Computed values

Calculations on Li$_{2}$ThCl$_{6}$ (C2/m, monoclinic) with r2SCAN+rVV10 yield a total magnetic moment per atom of 0.00 μ_B/atom.
Calculations on RbPdPb (P2$_{1}$/m, monoclinic) with DFT (PBEsol) yield a cell volume per atom of 32.2 Å3/atom.
Calculations on TbRhIn (P$\bar{6}$2m, hexagonal) with PBEsol, quasi-harmonic to first order yield an orientationally averaged linear TEC α at room temperature (GGA-PBEsol) of 10.2 ppm/K, an average linear thermal expansion coefficient from 300 to 1000 K calculated with PBEsol of 10.5 ppm/K, a GGA-PBEsol mean Grüneisen coefficient at room temperature of 1.66 and a PBEsol thermal pressure coefficient at room temperature of 3.31 MPa/K.
Calculations on Ta$_{2}$Nb (P$\bar{3}$m1, trigonal) with anisotropic Eliashberg theory in PBEsol yield an anisotropic Eliashberg T$_{c}$ of 8.0 K.
With DFT (r2SCAN), we obtain for NiBeSi (Pnma, orthorhombic) a ρ of 5.24 g/cm³, a cohesive energy of 4.66 eV atom⁻¹ and a density of states at the Fermi level of 0.137 per eV per atom.
Calculations on Ca(SCN)$_{2}$ (C2/c, monoclinic) (gap: own, wavelength: 589, thickness: 500) with r2SCAN with independent particles and r2SCAN's gap, where absorption reaches 1 per μm (remark: by direct transitions alone, 0.28 eV above the indirect gap) yield a photon energy at which the absorption coefficient reaches 1 μm⁻¹ of 4.10 eV.
Calculations on KScH$_{3}$ (Pm$\bar{3}$m, cubic) with DFT (r2SCAN) yield a formation enthalpy of -0.35 eV atom⁻¹.
With DFT (r2SCAN), we obtain for Ta$_{5}$Ge$_{3}$ (I4/mcm, tetragonal) a cell volume per atom of 16.5 Å3/atom.
Calculations on ordered Zr$_{0.5}$Ti$_{0.5}$SeS$_{2}$ (Pm, monoclinic) with r2SCAN+rVV10 yield an energy separation between the highest and second-highest valence bands at the VBM k-point of 0.34 eV, a minimum energy separation to the next conduction band for states near the CBM of 0.30 eV, a minimum VB1–VB2 splitting over states near the VBM of 0.34 eV and an average in-plane electron effective mass of 0.20 m_e.
With r2SCAN+rVV10, we obtain for AgReO2F4 (P-421m) a total magnetic moment per atom of 0.00 μ_B/atom.
With r2SCAN+rVV10, we obtain for Hg$_{2}$Cd (I4/mmm, tetragonal) a bandwidth of hyperbolic dispersion of 0.00 eV, a C* (CIE L*C*h) of 6, a color coordinate L* of 90, a colour coordinate a* of 4, a color coordinate b* of 5 and a smallest principal plasma frequency ħω_p of 7.64 eV.
Calculations on Ga$_{6}$PbSi$_{4}$ (R$\bar{3}$c, rhombohedral) with DFT (r2SCAN) yield a flat-surface solar absorptance of 18 %, a −Re(ε)/Im(ε) at a wavelength of 350 nm of 2.06, a 350 nm reflectivity of 83 %, a daylight transmittance at a film thickness of 10 nm of 8 %, a ΔR between polarizations at 350 nm of 2 points and an intermediate principal plasma energy normalized to the largest of 0.85.
Calculations on Hf3Ge2 (P4/mbm) with DFT (r2SCAN) yield a formation enthalpy of -0.77 eV atom⁻¹.
Calculations on YTh$_{3}$ (R$\bar{3}$m, rhombohedral) with DFT (PBEsol) yield a total magnetic moment per atom of 0.00 μ_B/atom.
Calculations on Zr$_{3}$Mo$_{2}$Ga$_{3}$B (P6$_{3}$/mcm, hexagonal) with DFT (r2SCAN) yield a ρ of 7.76 g/cm³, a ΔE vs. competing phases of 38 meV per atom, a cohesive energy of 5.37 eV atom⁻¹ and a density of states at the Fermi level of 0.53 per eV per atom.
With DFT (r2SCAN), we obtain for vacancy-ordered double perovskite K$_{2}$PdCl$_{6}$ (Fm$\bar{3}$m, cubic) a ρ of 2.84 g/cm³, a ΔE vs. competing phases of -112 meV per atom and a cohesive energy of 2.91 eV atom⁻¹.